First-principles data

* BrF₃ adsorbed on the bare (111) facet of Cu, coverage 1.14 per nm², reacted: split into Br (on Cu) and 3 × F (on Cu), 3 Br-F bonds opened: vdW-DF2 shortest bond from adsorbate Br to surface Cu 2.58 Å